[MS1] NaMgVO4 (Cmcm): formation energy = -2.5 eV per atom